Simulation summary

We ran LAK ΔSCF on r2SCAN geometries on an O atom (of a hydroxyl; neighbours Ga at 1.83 Å (which has 4 O), In at 2.15 Å (6 O); H at 1.043 Å; 1.04 Å from the defect) at interstitial H (charge -1; as a hydroxyl; nearest metals Ga at 2.4 Å, Ga at 2.5 Å, In at 2.6 Å, Ga at 2.8 Å and In at 3.2 Å) in a-InGaZnO (In:Ga:Zn = 2:3:1) (remark: a learned potential made the glass; the structure isn't a minimum in HSE06; metals trap two of the electrons, and in HSE06 such forms are almost never as stable as charge +1; without the cell's charged background, about 0.2 eV higher per unit of positive charge) and found that its O 1s core-level binding energy shift relative to the O average in the defect-free film is 0.81 eV.

We ran LAK ΔSCF on r2SCAN geometries on an O atom (neighbours Ga at 1.87 Å (which has 4 O), In at 2.08 Å (5 O), In at 2.19 Å (6 O); 3.76 Å from the defect) at an O vacancy (charge 0; the missing O was bonded to 2 In, 1 Ga and 1 Zn; nearest metals Zn at 1.5 Å, Ga at 1.6 Å, In at 2.7 Å, In at 2.7 Å and Zn at 3.2 Å) in a-InGaZnO (In:Ga:Zn = 2:1:2) (remark: not checked against measurements; a learned potential made the glass) and found that its O 1s core-level binding energy shift relative to the O average in the defect-free film is 0.03 eV.

When the complex formed by copper at an interstitial site and a lanthanum substitutional on hafnium (Cuᵢ–La(Hf)) in monoclinic HfO₂ (charge +2, atom: O with 1 Cu at 1.80 Å, 2 Hf at 2.18 to 2.25 Å and 1 La at 2.46 Å, 1.8 Å from the defect) is calculated with r2SCAN ΔSCF (remark: such values missed their lab check; less sure, as charge may have moved towards the hole), the O 1s core-level shift relative to the same site in the perfect crystal is 1.02 eV, the O 1s core-level binding energy shift relative to the average over O sites in the perfect crystal is 0.78 eV and the final-state term of the O 1s CLS (referenced to the equivalent site in the defect-free bulk) is -0.60 eV.

When an O atom (of a hydroxyl; neighbours Ga at 1.92 Å (which has 3 O), Ga at 1.96 Å (5 O); H at 0.978 Å; 0.98 Å from the defect) at interstitial H (charge -1; as a hydroxyl; nearest metals Ga at 2.5 Å, Ga at 2.5 Å, Ga at 2.8 Å, Ga at 2.9 Å and Ga at 3.1 Å) in amorphous form of Ga₂O₃ is calculated with LAK ΔSCF on r2SCAN geometries (remark: a learned potential made the glass; metals trap two of the electrons; without the cell's charged background, about 0.2 eV higher per unit of positive charge), the O 1s core-level binding energy shift relative to the O average in the defect-free film is 0.41 eV.

When an O atom (bonded to C and Ti; one of 2 alike) of intact adsorbed Ti(OiPr)4 on a-Al₂O₃ functionalized with OH at 7.2 groups/nm² (coverage = 0.45/nm2) is calculated with r2SCAN ΔSCF on r2SCAN+rVV10 geometries (remark: not checked against measurements; one small patch, and a learned potential made the glass; the surface is metastable, as it has a lower form; a bond of the surface opens), the O 1s BE shift vs. O bound to C and Ti in TTIP vapor is 0.40 eV, the initial-state part of the O 1s shift (relative to O bonded to C and Ti in gaseous Ti(OiPr)4) is 1.22 eV and the final-state (screening) part of the O 1s shift (relative to O bonded to C and Ti in gaseous Ti(OiPr)4) is -0.82 eV.

When an added O atom (bonded to 4 Ta at 2.04 to 2.10 Å; 3.3 Å into the electrode from the electrode's outer plane) at interstitial O (3.3 Å into the electrode from the electrode's outer plane) in a stack of sandwich of non-crystalline SiO₂ between TaN(001) slabs (oxygen content raised by 4.0 atoms per nm²) is calculated with LAK ΔSCF on r2SCAN geometries (remark: atoms' shifts narrowly missed their lab check; one small model of the interface; includes a wider rearrangement of the stack; the shift's zero is unsure by a few tenths of an eV; includes this model's interface dipole), the O 1s XPS chemical shift from the mean binding energy 3–5.5 Å from the metal electrode in defect-free amorphous SiO₂ is -1.53 eV.

When an O atom (bonded to 1 Si at 1.62 Å, 1 Zr at 2.17 Å and 1 Hf at 2.45 Å; 2.9 Å from the defect's centre; 0.2 Å into the amorphous SiO2 from the interface) at an O vacancy with added Cl (charge +1; 0.6 Å into the orthorhombic Hf0.5Zr0.5O2 from the interface) in a stack of amorphous SiO₂ with an orthorhombic Hf₀.₅Zr₀.₅O₂(100) overlayer is calculated with PBEsol ΔSCF on HSE06 geometries (remark: atoms' shifts narrowly missed their lab check; one small model of the interface; the alloy is an ordered stand-in), the O 1s BE shift vs. the same atom without the defect is 0.07 eV, the O 1s chemical shift due to initial-state effects, relative to the same atom in the defect-free system is 0.13 eV and the final-state component of the O 1s CLS vs. the same atom in the defect-free cell is -0.06 eV.

When an O atom (neighbours Ga at 1.84 Å (which has 4 O), Zn at 1.96 Å (4 O), Zn at 2.02 Å (4 O), Ga at 2.12 Å (4 O); 2.95 Å from the defect) at an O vacancy holding one H (charge +1; as H on metal; the missing O was bonded to 2 Ga and 1 Zn; nearest metals Zn at 1.9 Å, Ga at 2.0 Å, Ga at 2.4 Å, Zn at 3.2 Å and Ga at 3.3 Å) in Ga-Zn-O in the amorphous phase (Ga:Zn at. ratio 1:2) is calculated with r2SCAN ΔSCF (remark: not checked against measurements; a learned potential made the glass; without the cell's charged background, about 0.2 eV higher per unit of positive charge), the O 1s core-level binding energy shift relative to the O average in the defect-free film is 0.52 eV.

When a hydroxyl's O at interstitial H (charge +1) in amorphous form of InGaZnO₄ is calculated with HSE06 ΔSCF on r2SCAN geometries (remark: a learned potential made the glass; without the cell's charged background, about 0.2 eV higher per unit of positive charge; some sites aren't minima in HSE06; some sites include a lasting rearrangement of the glass), the average O 1s binding energy of the 12 sites bonded to 1 In and 2 Zn minus the average for O in the defect-free film is 1.41 eV.

We ran PBEsol ΔSCF on HSE06 geometries on an O atom (bonded to 1 H at 1.00 Å and 2 In at 2.13 to 2.23 Å; bonded to the added H; 2.2 Å into the amorphous In3GaZn2O8 from the interface) at C on O's site with added H (charge +5; 0.7 Å into the amorphous In3GaZn2O8 from the interface) in a stack of bilayer of a-Al₂O₃ on top of a-In₃GaZn₂O₈ (remark: atoms' shifts narrowly missed their lab check; one small model of the interface; includes a wider rearrangement of the stack; an unsure alignment; atoms move off their sites) and found that its O 1s BE shift vs. the same atom without the defect is 0.76 eV, its O 1s chemical shift due to initial-state effects, relative to the same atom in the defect-free system is 0.10 eV and its final-state component of the O 1s CLS vs. the same atom in the defect-free cell is 0.66 eV.

We ran PBEsol ΔSCF on r2SCAN geometries on the complex formed by a strontium substitutional on hafnium and a gallium substitutional on hafnium (Sr(Hf)–Ga(Hf)) in HfZrO₄ [Pc, no. 7] (polar orthorhombic phase, Hf and Zr in alternate (001) planes, charge -3, atom: O with 1 Ga at 1.89 Å, 1 Zr at 2.00 Å and 1 Sr at 2.35 Å, 1.9 Å from the defect) (remark: such values missed their lab check) and found that its O 1s core-level shift relative to the same site in the perfect crystal is -0.75 eV and its O 1s core-level binding energy shift relative to the average over O sites in the perfect crystal is -0.98 eV.

When an O atom (neighbours Zn at 1.95 Å (which has 4 O), Zn at 1.96 Å (4 O), Zn at 2.00 Å (4 O), Ga at 2.11 Å (5 O)) in Ga-Zn-O in the amorphous phase (Ga:Zn at. ratio 1:5) (quenched sample no. 3, free of defects) is calculated with LAK ΔSCF on r2SCAN geometries (remark: not checked against measurements; a learned potential made the glass), the O 1s core-level binding energy shift relative to the O average in the defect-free film is 0.15 eV.

We ran r2SCAN ΔSCF on HSE06 geometries on an O atom (bonded to 1 Si at 1.67 Å, 1 Zn at 1.89 Å and 1 In at 2.08 Å; 2.6 Å from the defect's centre; 0.5 Å into the amorphous SiO2 from the interface) at an O vacancy with added 2 F (charge 0; 1.8 Å into the amorphous SiO2 from the interface) in a stack of SiO₂ on InGaZnO₄ (both amorphous, model 2) (remark: atoms' shifts narrowly missed their lab check; one small model of the interface) and found that its O 1s BE shift vs. the same atom without the defect is -0.50 eV.

We ran LAK ΔSCF on r2SCAN geometries on an O atom (neighbours Zn at 1.96 Å (which has 5 O), Zn at 1.98 Å (3 O), Zn at 1.99 Å (5 O), Zn at 2.30 Å (5 O), Zn at 2.44 Å (5 O); 3.79 Å from the defect) at an O vacancy holding one H (charge -1; as H on metal; the missing O was bonded to 2 In and 2 Zn; nearest metals Zn at 2.0 Å, In at 2.0 Å, Zn at 2.2 Å, In at 2.4 Å and Zn at 3.1 Å) in a-InGaZnO (In:Ga:Zn = 5:1:6) (remark: not checked against measurements; a learned potential made the glass; it may ionize in a larger cell; metals trap two of the electrons, and in HSE06 such forms are almost never as stable as charge +1; without the cell's charged background, about 0.2 eV higher per unit of positive charge) and found that its O 1s core-level binding energy shift relative to the O average in the defect-free film is -1.14 eV.

We ran r2SCAN ΔSCF on HSE06 geometries on an O atom (bonded to 4 Zr at 2.08 to 2.40 Å; 2.6 Å from the defect's centre; 6.0 Å into the amorphous ZrO2 from the interface) at an O vacancy (charge +2; 5.7 Å into the amorphous ZrO2 from the interface) in a stack of bilayer of a-ZrO₂ on top of a-Al₂O₃ (remark: atoms' shifts narrowly missed their lab check; one small model of the interface; includes a wider rearrangement of the stack) and found that its O 1s BE shift vs. the same atom without the defect is -0.14 eV.

When an O atom (in CH3O; bonded to C, and to Si of the surface) of reacted SiPh(OMe)3 (split into C8H11O2Si (on O) and CH3O (on Si)) on dehydrated amorphous SiO₂ with strained, exposed Si sites and 1.4 free OH/nm² (coverage = 0.69/nm2) is calculated with HSE06 ΔSCF on r2SCAN+rVV10 geometries (remark: not checked against measurements; one small patch, and a learned potential made the glass; the surface is metastable, as it has a lower form; other products may be lower), the core-level O 1s binding-energy shift (relative to O bonded to C and Si in gaseous SiPh(OMe)3) is -0.36 eV.

We ran PBEsol ΔSCF on r2SCAN geometries on the complex formed by an yttrium substitutional on lanthanum and a silicon substitutional on lanthanum (Y(La)–Si(La)) in hexagonal La₂O₃ [P3̄m1, no. 164] (charge +1, atom: O with 1 Si at 1.68 Å, 1 Y at 2.28 Å and 2 La at 2.46 to 2.47 Å, 1.7 Å from the defect) (remark: such values missed their lab check) and found that its O 1s core-level shift relative to the same site in the perfect crystal is 1.35 eV and its O 1s core-level binding energy shift relative to the average over O sites in the perfect crystal is 1.48 eV.

When an O atom (neighbours Zn at 1.92 Å (which has 4 O), Zn at 2.13 Å (5 O), In at 2.19 Å (6 O), In at 2.24 Å (5 O)) in In-Zn-O in the amorphous phase (In:Zn at. ratio 1:2) (quenched sample no. 4, free of defects) is calculated with HSE06 ΔSCF on r2SCAN geometries (remark: not checked against measurements; a learned potential made the glass), the O 1s core-level binding energy shift relative to the O average in the defect-free film is 0.06 eV.

We ran r2SCAN ΔSCF on the O atom (of those within 4 Å) whose 1s level changes most at an O vacancy (charge +2) in Ga-Zn-O in the amorphous phase (Ga:Zn at. ratio 1:1) (remark: not checked against measurements; a learned potential made the glass; without the cell's charged background, about 0.2 eV higher per unit of positive charge; most sites include a lasting rearrangement of the glass) and found that its average O 1s binding energy of the 5 sites bonded to 3 Ga and 1 Zn minus the average for O in the defect-free film is 0.99 eV and its average O 1s binding energy of the 7 sites bonded to 1 Ga and 2 Zn minus the average for O in the defect-free film is -0.17 eV.

When an O atom (bonded to 1 Si at 1.61 Å and 1 Zr at 1.98 Å with an angle of 145°; 4.9 Å from the defect's centre; 0.4 Å into the amorphous SiO2 from the SiO2/Hf0.5Zr0.5O2 interface nearest the channel's lower face) at interstitial H (charge -1; 2.2 Å into the amorphous SiO2 from the SiO2/Hf0.5Zr0.5O2 interface nearest the channel's lower face) in a stack of Hf₀.₅Zr₀.₅O₂/SiO₂/Si(001) is calculated with HSE06 ΔSCF (remark: atoms' shifts narrowly missed their lab check; one small model of the interface), the O 1s core-level shift relative to the mean binding energy inside the defect-free amorphous SiO₂ on the channel's upper face is -1.63 eV.

When an O atom (neighbours In at 2.07 Å (which has 4 O), In at 2.14 Å (5 O), In at 2.19 Å (6 O), In at 2.25 Å (5 O); 2.76 Å from the defect) at interstitial H (charge -1; as H on metal; nearest metals In at 1.9 Å, In at 2.8 Å, In at 2.8 Å, In at 3.1 Å and In at 3.5 Å) in amorphous form of In₂O₃ is calculated with HSE06 ΔSCF on r2SCAN geometries (remark: not checked against measurements; a learned potential made the glass; usually not the lowest form at this charge; without the cell's charged background, about 0.2 eV higher per unit of positive charge), the O 1s core-level binding energy shift relative to the O average in the defect-free film is 0.35 eV.

When an O atom (bonded to 4 Hf at 2.11 to 2.32 Å; 2.5 Å from the defect's centre; 2.5 Å into the monoclinic HfO2 from the interface) at an O vacancy (charge 0; 3.5 Å into the monoclinic HfO2 from the interface) in a stack of layer of (001)-oriented m-HfO₂ with an amorphous SiO₂ underlayer is calculated with HSE06 ΔSCF (remark: atoms' shifts narrowly missed their lab check; one small model of the interface), the O 1s BE shift vs. the mean BE inside defect-free m-HfO₂ is 0.64 eV.

We ran r2SCAN ΔSCF on HSE06 geometries on an O atom (bonded to 1 Si at 1.63 Å and 2 Zr at 2.20 to 2.26 Å; 4.5 Å from the defect's centre; 0.9 Å into the amorphous ZrO2 from the interface) at an O vacancy (charge 0; 3.1 Å into the amorphous SiO2 from the interface) in a stack of bilayer of a-ZrO₂ on top of a-SiO₂ (remark: atoms' shifts narrowly missed their lab check; one small model of the interface) and found that its oxygen 1s binding energy minus its average over the interior of the amorphous ZrO₂ lacking the defect is 0.82 eV.

When the complex formed by a zirconium substitutional on yttrium and an aluminum substitutional on yttrium (Zr(Y)–Al(Y)) in cubic Y₂O₃ [Ia3̄, no. 206] (charge +1, on the Y site with 6 O at 2.28 Å and the Y site with 6 O at 2.25 to 2.33 Å, atom: O with 1 Zr at 2.05 Å and 2 Y at 2.22 to 2.26 Å, 2.1 Å from the defect) is calculated with r2SCAN ΔSCF (remark: such values missed their lab check), the binding-energy shift of the O 1s photoemission peak from its position in the defect-free material is 0.07 eV, the initial-state contribution to the O 1s core-level shift relative to the perfect crystal is 0.17 eV and the ΔEB(O 1s) due to final-state effects (vs. the pristine host) is -0.10 eV.